formula  space group  method  remark  result
Cd2Ba2As3  C2/m  r2SCAN + spin-orbit coupling  The undoped crystal's own electrons and holes change the coefficient by 10 μV/K or more up to 10¹⁹ per cm³ at 600 K and up to 10¹⁹ at 900 K, and the second set's often at heavier doping and lower temperature too. Those values hang on the gap, and on giving electrons and holes the same relaxation time. r2SCAN usually makes a gap too narrow. HSE06 gives these bands a gap of 0.65 eV  relaxation-time-normalized electrical conductivity of the undoped crystal along its most conductive axis at room temperature 0.0050 ×10¹⁸ per Ω m s
ZrCu2SeS2  C2/m  r2SCAN + spin-orbit coupling  The undoped crystal's own electrons and holes change the coefficient by 10 μV/K or more up to 10¹⁸ per cm³ at 600 K and up to 10¹⁹ at 900 K, and the second set's often at heavier doping and lower temperature too. Those values hang on the gap, and on giving electrons and holes the same relaxation time. r2SCAN usually makes a gap too narrow. HSE06 gives these bands a gap of 1.23 eV  undoped σ/τ along the least conducting axis at room temperature 1.6e-06 ×10¹⁸ per Ω m s
BeAs2  P21/c  HSE06 + spin-orbit coupling  -  relaxation-time-normalized electrical conductivity of the undoped crystal along its most conductive axis at 600 K 4e-05 ×10¹⁸ per Ω m s; undoped conductivity-to-relaxation-time ratio in the second most conductive principal direction at 600 K 1e-05 ×10¹⁸ per Ω m s; undoped σ/τ along the least conducting axis at 600 K 3e-06 ×10¹⁸ per Ω m s
RhAgGeS4  Imma  HSE06 + spin-orbit coupling  -  ratio of a-axis electrical conductivity to relaxation time at 900 K without doping 0.00076 ×10¹⁸ per Ω m s; undoped electrical conductivity over relaxation time along the b axis at 900 K 0.00064 ×10¹⁸ per Ω m s; undoped conductivity σ along lattice vector c divided by scattering time τ at 900 K 0.00069 ×10¹⁸ per Ω m s
ZrSrSe3  Pnma  HSE06 + spin-orbit coupling  -  ratio of a-axis electrical conductivity to relaxation time at room temperature without doping 2e-06 ×10¹⁸ per Ω m s; undoped electrical conductivity over relaxation time along the b axis at room temperature 2.5e-06 ×10¹⁸ per Ω m s
Bi2Sb2Te3Se3  R3m  r2SCAN + spin-orbit coupling  The undoped crystal's own electrons and holes change the coefficient by 10 μV/K or more up to 10¹⁹ per cm³ at 300 K, up to 10²⁰ at 600 K and up to 10²⁰ at 900 K, and the second set's often at heavier doping and lower temperature too. Those values hang on the gap, and on giving electrons and holes the same relaxation time. r2SCAN usually makes a gap too narrow. HSE06 gives these bands a gap of 0.06 eV  ratio of a-axis electrical conductivity to relaxation time at room temperature without doping 0.25 ×10¹⁸ per Ω m s; ratio of a-axis electrical conductivity to relaxation time at 600 K without doping 1.9 ×10¹⁸ per Ω m s; ratio of a-axis electrical conductivity to relaxation time at 900 K without doping 4.3 ×10¹⁸ per Ω m s; undoped conductivity σ along lattice vector c divided by scattering time τ at room temperature 0.10 ×10¹⁸ per Ω m s; undoped conductivity σ along lattice vector c divided by scattering time τ at 600 K 0.67 ×10¹⁸ per Ω m s; undoped conductivity σ along lattice vector c divided by scattering time τ at 900 K 1.3 ×10¹⁸ per Ω m s
PtNa2O3  Fddd  r2SCAN + spin-orbit coupling  -  ratio of a-axis electrical conductivity to relaxation time at 900 K without doping 4.8e-05 ×10¹⁸ per Ω m s; undoped electrical conductivity over relaxation time along the b axis at 900 K 7.9e-05 ×10¹⁸ per Ω m s; undoped conductivity σ along lattice vector c divided by scattering time τ at 900 K 5.9e-05 ×10¹⁸ per Ω m s
CdAg4Ge2S7  Cc  HSE06 + spin-orbit coupling  -  relaxation-time-normalized electrical conductivity of the undoped crystal along its most conductive axis at 900 K 9.9e-05 ×10¹⁸ per Ω m s; undoped conductivity-to-relaxation-time ratio in the second most conductive principal direction at 900 K 8.1e-05 ×10¹⁸ per Ω m s; undoped σ/τ along the least conducting axis at 900 K 7.8e-05 ×10¹⁸ per Ω m s
VSrAsO6  P-31c  r2SCAN + spin-orbit coupling  The holes are so heavy that they may hop rather than move in bands, which the calculation assumes  intrinsic σ/τ at 900 K 8.1e-05 ×10¹⁸ per Ω m s
BaLaAuTeSe2  Cmcm  r2SCAN + spin-orbit coupling  -  ratio of a-axis electrical conductivity to relaxation time at 600 K without doping 2.1e-05 ×10¹⁸ per Ω m s; undoped electrical conductivity over relaxation time along the b axis at 600 K 3.1e-06 ×10¹⁸ per Ω m s; undoped conductivity σ along lattice vector c divided by scattering time τ at 600 K 8.7e-06 ×10¹⁸ per Ω m s
α-PbO2  -  HSE06 + spin-orbit coupling  -  intrinsic σ/τ at room temperature 0.028 ×10¹⁸ per Ω m s; intrinsic σ/τ at 600 K 0.79 ×10¹⁸ per Ω m s; intrinsic σ/τ at 900 K 2.9 ×10¹⁸ per Ω m s
Bi4SiSe7  P-3m1  r2SCAN + spin-orbit coupling  The undoped crystal's own electrons and holes change the coefficient by 10 μV/K or more up to 10¹⁹ per cm³ at 300 K, up to 10²⁰ at 600 K and up to 10²¹ at 900 K, and the second set's often at heavier doping and lower temperature too. Those values, of which some even have their sign reversed, hang on the gap, and on giving electrons and holes the same relaxation time. r2SCAN usually makes a gap too narrow. HSE06 gives these bands a gap of 0.22 eV  undoped conductivity σ along lattice vector c divided by scattering time τ at room temperature 0.080 ×10¹⁸ per Ω m s; undoped conductivity σ along lattice vector c divided by scattering time τ at 600 K 0.34 ×10¹⁸ per Ω m s; undoped conductivity σ along lattice vector c divided by scattering time τ at 900 K 0.61 ×10¹⁸ per Ω m s
LuN  Fm-3m  HSE06 + spin-orbit coupling  -  intrinsic σ/τ at 600 K 0.0035 ×10¹⁸ per Ω m s; intrinsic σ/τ at 900 K 0.084 ×10¹⁸ per Ω m s
CuK5Sb2  R-3m  r2SCAN + spin-orbit coupling  The undoped crystal's own electrons and holes change the coefficient by 10 μV/K or more up to 10¹⁸ per cm³ at 900 K, and the second set's often at heavier doping and lower temperature too. Those values hang on the gap, and on giving electrons and holes the same relaxation time. r2SCAN usually makes a gap too narrow. HSE06 gives these bands a gap of 1.34 eV  ratio of a-axis electrical conductivity to relaxation time at 600 K without doping 3.1e-05 ×10¹⁸ per Ω m s; undoped conductivity σ along lattice vector c divided by scattering time τ at 600 K 3.5e-05 ×10¹⁸ per Ω m s
GeAs4Te7  P-3m1  r2SCAN + spin-orbit coupling  The undoped crystal's own electrons and holes change the coefficient by 10 μV/K or more up to 10¹⁸ per cm³ at 300 K, up to 10¹⁹ at 600 K and up to 10²⁰ at 900 K, and the second set's often at heavier doping and lower temperature too. Those values, of which some even have their sign reversed, hang on the gap, and on giving electrons and holes the same relaxation time. r2SCAN usually makes a gap too narrow  intrinsic σ/τ at 600 K 1.7 ×10¹⁸ per Ω m s; intrinsic σ/τ at 900 K 5.1 ×10¹⁸ per Ω m s
Ga13Nb5  Cmmm  HSE06 + spin-orbit coupling  -  undoped electrical conductivity over relaxation time along the b axis at room temperature 85 ×10¹⁸ per Ω m s; undoped electrical conductivity over relaxation time along the b axis at 600 K 85 ×10¹⁸ per Ω m s; undoped electrical conductivity over relaxation time along the b axis at 900 K 85 ×10¹⁸ per Ω m s
FeAs4  C2/m  HSE06 + spin-orbit coupling  -  intrinsic σ/τ at 600 K 0.010 ×10¹⁸ per Ω m s; intrinsic σ/τ at 900 K 0.18 ×10¹⁸ per Ω m s
PbCN2  Pnma  r2SCAN + spin-orbit coupling  -  intrinsic σ/τ at 900 K 0.00016 ×10¹⁸ per Ω m s
SrLaTa2O3N3  P1  HSE06 + spin-orbit coupling  -  relaxation-time-normalized electrical conductivity of the undoped crystal along its most conductive axis at 900 K 5.4e-05 ×10¹⁸ per Ω m s; undoped conductivity-to-relaxation-time ratio in the second most conductive principal direction at 900 K 2.7e-05 ×10¹⁸ per Ω m s; undoped σ/τ along the least conducting axis at 900 K 2.2e-05 ×10¹⁸ per Ω m s
NbAgBaS4  P21/m  r2SCAN + spin-orbit coupling  -  intrinsic σ/τ at 900 K 5.1e-05 ×10¹⁸ per Ω m s
Ba2Zn2Sb2O  P63/mmc  r2SCAN + spin-orbit coupling  The undoped crystal's own electrons and holes change the coefficient by 10 μV/K or more up to 10¹⁹ per cm³ at 900 K, and the second set's often at heavier doping and lower temperature too. Those values hang on the gap, and on giving electrons and holes the same relaxation time. r2SCAN usually makes a gap too narrow. HSE06 gives these bands a gap of 0.85 eV  ratio of a-axis electrical conductivity to relaxation time at room temperature without doping 9.2e-06 ×10¹⁸ per Ω m s
Bi2WO6  P42/mnm  HSE06 + spin-orbit coupling  -  ratio of a-axis electrical conductivity to relaxation time at 900 K without doping 1.9e-05 ×10¹⁸ per Ω m s; undoped conductivity σ along lattice vector c divided by scattering time τ at 900 K 3.3e-05 ×10¹⁸ per Ω m s
BaIn2As2  P2/m  HSE06 + spin-orbit coupling  -  relaxation-time-normalized electrical conductivity of the undoped crystal along its most conductive axis at room temperature 2.9e-06 ×10¹⁸ per Ω m s; undoped conductivity-to-relaxation-time ratio in the second most conductive principal direction at room temperature 2.3e-06 ×10¹⁸ per Ω m s
Zn5TeSe4  I-4m2  HSE06 + spin-orbit coupling  -  ratio of a-axis electrical conductivity to relaxation time at 900 K without doping 4.3e-05 ×10¹⁸ per Ω m s; undoped conductivity σ along lattice vector c divided by scattering time τ at 900 K 3.5e-05 ×10¹⁸ per Ω m s
ZnAg2Ba2O2Se2  Cmce  HSE06 + spin-orbit coupling  -  ratio of a-axis electrical conductivity to relaxation time at 900 K without doping 2.4e-05 ×10¹⁸ per Ω m s; undoped electrical conductivity over relaxation time along the b axis at 900 K 3.4e-05 ×10¹⁸ per Ω m s; undoped conductivity σ along lattice vector c divided by scattering time τ at 900 K 3.4e-05 ×10¹⁸ per Ω m s
Nb2MgO4  Pbcm  HSE06 + spin-orbit coupling  -  intrinsic σ/τ at 900 K 3e-05 ×10¹⁸ per Ω m s
Cu2O  P21/m  HSE06 + spin-orbit coupling  -  relaxation-time-normalized electrical conductivity of the undoped crystal along its most conductive axis at room temperature 0.0018 ×10¹⁸ per Ω m s; relaxation-time-normalized electrical conductivity of the undoped crystal along its most conductive axis at 600 K 0.16 ×10¹⁸ per Ω m s; relaxation-time-normalized electrical conductivity of the undoped crystal along its most conductive axis at 900 K 0.87 ×10¹⁸ per Ω m s; undoped conductivity-to-relaxation-time ratio in the second most conductive principal direction at room temperature 0.0015 ×10¹⁸ per Ω m s; undoped conductivity-to-relaxation-time ratio in the second most conductive principal direction at 600 K 0.13 ×10¹⁸ per Ω m s; undoped conductivity-to-relaxation-time ratio in the second most conductive principal direction at 900 K 0.72 ×10¹⁸ per Ω m s
SnMgCu2Se4  P-42m  HSE06 + spin-orbit coupling  -  ratio of a-axis electrical conductivity to relaxation time at room temperature without doping 0.00060 ×10¹⁸ per Ω m s; ratio of a-axis electrical conductivity to relaxation time at 600 K without doping 0.086 ×10¹⁸ per Ω m s; ratio of a-axis electrical conductivity to relaxation time at 900 K without doping 0.60 ×10¹⁸ per Ω m s; undoped conductivity σ along lattice vector c divided by scattering time τ at room temperature 0.00056 ×10¹⁸ per Ω m s; undoped conductivity σ along lattice vector c divided by scattering time τ at 600 K 0.080 ×10¹⁸ per Ω m s; undoped conductivity σ along lattice vector c divided by scattering time τ at 900 K 0.56 ×10¹⁸ per Ω m s
In2ZnAg2S5  Cm  HSE06 + spin-orbit coupling  -  intrinsic σ/τ at 600 K 2.8e-05 ×10¹⁸ per Ω m s
Ba4P2O  Cmce  r2SCAN + spin-orbit coupling  The undoped crystal's own electrons and holes change the coefficient by 10 μV/K or more up to 10¹⁸ per cm³ at 900 K, and the second set's often at heavier doping and lower temperature too. Those values hang on the gap, and on giving electrons and holes the same relaxation time. r2SCAN usually makes a gap too narrow. HSE06 gives these bands a gap of 1.58 eV  intrinsic σ/τ at 600 K 4.8e-05 ×10¹⁸ per Ω m s
grumiplucite (HgBi2S4)  C2/m  HSE06 + spin-orbit coupling  -  relaxation-time-normalized electrical conductivity of the undoped crystal along its most conductive axis at 600 K 1e-05 ×10¹⁸ per Ω m s; undoped conductivity-to-relaxation-time ratio in the second most conductive principal direction at 600 K 7.3e-06 ×10¹⁸ per Ω m s; undoped σ/τ along the least conducting axis at 600 K 5.5e-06 ×10¹⁸ per Ω m s
Ag2SiSe3  P21/c  r2SCAN + spin-orbit coupling  The undoped crystal's own electrons and holes change the coefficient by 10 μV/K or more up to 10¹⁸ per cm³ at 900 K, and the second set's often at heavier doping and lower temperature too. Those values hang on the gap, and on giving electrons and holes the same relaxation time. r2SCAN usually makes a gap too narrow. HSE06 gives these bands a gap of 1.68 eV  intrinsic σ/τ at 600 K 0.00011 ×10¹⁸ per Ω m s